Computed values

[r2SCAN with HSE06 band edges] ScGe/Si (100): n-type Schottky barrier height = 0.04 eV, p-type Schottky barrier height = 1.08 eV
[r2SCAN with HSE06 band edges] PdSi/GaP (100) (remark: this method failed a lab check: a barrier's change between two contacts on one III–V crystal; this method failed a lab check: a barrier's change between two nitrides or other such compounds on Si or Ge): n-type Schottky barrier height = 1.38 eV, p-type Schottky barrier height = 0.86 eV
[r2SCAN+rVV10] CuGaSe2 (110) (I-42d)/InGaP2 (100) (P-4m2) [zincblende (110)] interface: work of separation W_sep = 1.46 J/m2, smallest atom-to-atom distance between the two slabs = 2.22 angstrom, interface dipole energy = -0.05 eV
[r2SCAN] SiO2(amorphous)/HfO2(largely crystalline) with a layer of 50% Gd–50% Sc mixed oxide containing 3.6×10¹⁴ cations/cm² (remark: a learned potential made the glass; this method failed its lab check): threshold-voltage change (ΔVTH) = -0.132 V, thickness added by the inserted layer = 1.230 angstrom, formation energy per cation from the crystalline oxide = 0.019 eV
[r2SCAN+rVV10] R-3m SnSb2Te4(0001) on Pnma BaBr2(001): ideal work of separation = 0.24 J/m2, shortest nearest-neighbour distance across the interface = 3.44 angstrom, interface dipole potential = -0.11 eV
[r2SCAN+rVV10] Cr(110) on Ti-ended Ti3SiC2(0001) (312 MAX structure) (remark: this method failed its lab check): ideal work of separation = 4.01 J/m2, work of adhesion (capped at twice the metal surface energy) = 4.01 J/m2
[r2SCAN+rVV10] Sc(0001) on PdSi(011) (MnP structure) (remark: this method failed its lab check): ideal work of separation = 3.88 J/m2, work of adhesion (capped at twice the metal surface energy) = 3.00 J/m2, contact angle = 0 °
[r2SCAN] Zr2Rh/GaN (10-10): interface energy = -0.42 J/m2
[r2SCAN+rVV10 with HSE06 band edges] film of Ir (001) on CeO2 (110) (fluorite structure): n-type Schottky barrier height = 0.86 eV
[r2SCAN+rVV10] Sc(0001) on Ti2N(101) (anti-rutile structure): ideal work of separation = 3.22 J/m2, work of adhesion (capped at twice the metal surface energy) = 3.00 J/m2, contact angle = 0 °, interfacial spacing d = 1.69 angstrom
[r2SCAN with HSE06 band edges] TiSi on Si(111), with segregated Mg (remark: this method failed its lab check): n-type Schottky barrier height = 0.49 eV, p-type Schottky barrier height = 0.63 eV
[r2SCAN] ScIn3 on Ga2AsSb(001): interface energy = 0.30 J/m2
[r2SCAN] amorphous Tm2Zr2O7 on 4H-SiC (remark: a learned potential made the glass): dielectric layer mass density = 7.180 g/cc, relative permittivity of the insulating film at optical frequencies = 4.169
[r2SCAN with HSE06 band edges] ScZn/InAlAs2 (001) (remark: this method failed its lab check): n-type Schottky barrier height = 0.23 eV, p-type Schottky barrier height = 1.13 eV
[r2SCAN with HSE06 band edges] Pt/Ge (111): n-type Schottky barrier height = 0.66 eV, p-type Schottky barrier height = -0.01 eV; vs measured: Pt on Ge: Schottky barrier for electrons = 0.57 eV (n-type, ideality factor 1.08, I-V)
[r2SCAN+rVV10 with HSE06 band edges] Cmcm ScGe2(010) on I4/mcm AgAuF4(100) (remark: this method failed a lab check: a barrier's change between two metals on one substrate): n-type Schottky barrier height = 0.45 eV, p-type Schottky barrier height = 1.85 eV
[r2SCAN with HSE06 band edges] Pd5In3/Ge (110) (remark: this method failed its lab check): n-type Schottky barrier height = 0.61 eV, p-type Schottky barrier height = 0.05 eV
[r2SCAN] Pb3In on amorphous Al2O3 (remark: a learned potential made the glass): Φm,vac (separated metal slab) = 3.842 eV, work per unit area to separate the interface without relaxation = 0.310 J/m2
[r2SCAN+rVV10 with HSE06 band edges] PtTeSe on SiH (remark: this method failed a lab check: barrier for holes): band offset VBM(SiH) − VBM(PtTeSe) = 0.094 eV
[r2SCAN+rVV10 with HSE06 band edges] W (100) (Im-3m)/MgO (100) (Fm-3m) Schottky contact (remark: this method failed a lab check: a barrier's change between two metals on one substrate): n-type Schottky barrier height = 2.37 eV, p-type Schottky barrier height = 4.32 eV
[r2SCAN] Sr/CdSe (10-10): interface energy = -4.40 J/m2
[r2SCAN] B_Si at the C54-TiSi2(010)/Si(001) interface, 0.67×10¹⁴ per cm² (remark: another sort of site lies lower; the contact is strongly strained; the reference site may not be converged; an idealized interface; this method failed its lab check): dopant segregation energy (interface minus Si bulk) = -0.91 eV, segregation energy from bulk C54-TiSi2 = -1.94 eV
[r2SCAN] Tb on GaSb(001): interface energy = -2.83 J/m2
[r2SCAN with HSE06 band edges] AuCu3/α-Ga2O3 (0001) (remark: this method failed its lab check): n-type Schottky barrier height = 1.77 eV, p-type Schottky barrier height = 2.85 eV
[r2SCAN+rVV10] Hf2Si (001) (I4/mcm)/BaSe (100) (Fm-3m) interface (remark: this method failed a lab check: work of separation): ideal work of separation = 1.25 J/m2
[r2SCAN+rVV10] SrHfO3 (010) (Pnma)/Cu (100) (Fm-3m) interface (remark: this method missed its lab check): film-normal component of the film material's bulk static dielectric tensor = 29.0, ion-clamped dielectric constant of the film's bulk crystal perpendicular to the film plane = 4.09
[r2SCAN+rVV10] film of CoAl (110) on HfO2 (110) (polar orthorhombic hafnia structure): interfacial spacing d = 1.80 angstrom
[r2SCAN+rVV10 with dielectric-dependent hybrid r2SCAN band edges] AgGaS2 (110) (I-42d)/GaP (110) (F-43m) heterojunction (remark: this method missed its lab check): band offset VBM(AgGaS2) − VBM(GaP) = -0.48 eV, band offset CBM(AgGaS2) − CBM(GaP) = -0.13 eV
[r2SCAN+rVV10] YMg (110) (Pm-3m)/Ga2O3 (01-12) (R-3c) interface (remark: this method failed a lab check: work of separation): ideal work of separation = 2.67 J/m2
[r2SCAN+rVV10 with HSE06 band edges] BP (110) (F-43m)/BaTiO3 (110) (P4mm) heterojunction: band offset VBM(BP) − VBM(BaTiO3) = 2.69 eV, band offset CBM(BP) − CBM(BaTiO3) = 1.35 eV
[r2SCAN] MgAg/O-terminated diamond (110): interface energy = -1.18 J/m2
[r2SCAN+rVV10] ZrNBr bilayer: W_sep = 0.259 J/m2, shear stiffness per unit area = 10.0 GPa/nm, interlayer gap measured between outermost atom centers = 3.237 angstrom